First-principles data

When oxygen vacancy near the Al2O3/Si(001) interface (2.8 Å into the amorphous Al2O3 from interface 1, the upper (001) face of Si against Al2O3, total charge 0, reaction: the O vacancy + H2 → 2 H on its cations) is calculated with r2SCAN + harmonic transition-state theory (remark: one path at one site in one model; only H's modes are counted; no tunnelling; not checked against measurements), the k_f,H/k_f,D at 125 °C is 2.7, the k_f,H/k_f,D at 400 °C is 2.3, the k_H/k_D for the reverse reaction at 125 °C is 2.0 and the k_H/k_D for the reverse reaction at 400 °C is 1.6. We ran RPBE on r2SCAN geometries on Ru-site Bi in amorphous Ru72B28 (mean across local environments, one per site) (remark: not checked against measurements; a learned potential made the glass) and found that its substitution energy with bulk Bi and bulk Ru as reference states is 2.10 eV. We ran rev-vdW-DF2 on the reaction Co(acac)3* + H* → Co(acac)2* + Hacac* on Co/Si-terminated CoSi(100) precovered with 10.2 H per nm² (1.56 nm² cell, Hacac: acetylacetone (enol), acac: acetylacetonate) (remark: this method missed its lab check on clean surfaces' barriers; the barrier may be too low, as DFT didn't follow the whole path; DFT didn't follow the whole path) and found that its activation energy E_a (reference: reactants adsorbed separately) is 0.91 eV. When the band of the rock of CH3 bonded to Si (mixed with the antisymmetric Si-C stretch of CH3 bonded to Si; the lower in wavenumber of 2 such; 2 modes per cell) at the reacting site after the step O-H* + SiMe3(NMe2) → O-SiMe3* + HNMe2 on AlN(10-10) with 1 ML OH atop surface Al and 1 ML H atop surface N (one per site) (simulation cell of 0.9 nm²) is calculated with DFT-PBEsol (remark: the product may have lower forms), the intensity-weighted average harmonic wavenumber is 727 1/cm. We ran r2SCAN+rVV10 on a surface O atom (bonded to 3 Zr, and to Cl of the adsorbate; 0.9 Å below the adsorbate-free surface's top heavy atom) beside intact adsorbed ClF3 on hydroxylated m-ZrO2(-111) at a bridging OH coverage of 4.5 nm⁻² (θ = 0.75 nm⁻²) (remark: at best metastable, as a reacted form is lower) and found that its smallest bond length d(O–Zr) is 2.19 Å, its length of the longest oxygen–zirconium bond is 2.49 Å and its O–Cl bond length to the adsorbate is 1.91 Å. We ran HSE06 ΔSCF on an O atom (bonded to 2 Si at 1.63 to 1.64 Å with an angle of 132°; 2.5 Å from the defect's centre; 2.8 Å into the amorphous SiO2 from the interface) at an O vacancy (charge 0; 2.7 Å into the amorphous SiO2 from the interface) in a stack of SiO2 on Si0.5Ge0.5(001) biaxially strained to the Si lattice constant (remark: atoms' shifts narrowly missed their lab check; one small model of the interface; the alloy is an ordered stand-in) and found that its O 1s chemical shift from the average binding energy in the bulk-like region of the amorphous SiO2 in the absence of the defect is -0.48 eV. We ran DFT-HSE06 on a Rh-on-Dy substitution in bixbyite Dy2O3 (Wyckoff site 8a, coordination number 6 with O ligands, mean distance 2.28 Å, each chemical potential equal to the energy per atom of the pure element) (remark: a hybrid suits this metal reservoir poorly; the guest's 4f shell is frozen; not checked against measurements) and found that its formation energy E_f of the defect with charge -2 for a Fermi level at the top of the valence band is 15.52 eV, its formation energy E_f of the defect with charge -3 for a Fermi level at the top of the valence band is 20.78 eV and its formation energy E_f of the defect with charge -4 for a Fermi level at the top of the valence band is 26.17 eV. We ran r2SCAN+rVV10 on the etch step (*N)3SiF + HF(g) → (*N)2SiF2 + *NH (HF breaking the Si-N back bond, with a neighbouring group of the surface as the proton's relay) on amorphous Si3N4 with 4.3 NH2 and 4.3 NH per nm² (at the Si that starts bonded to F at 1.61, N at 1.74, N at 1.74 and N at 1.75 Å, whose 1.74 Å bond breaks, 1.16 nm² cell) (remark: its edge-sharing tetrahedra may be unusually reactive; one patch of a glass that a learned potential made; one site of one small amorphous model; the surface is metastable, as it has a lower form) and found that its ΔE_ZPE for forming the product from the separated reactants is 0.13 eV.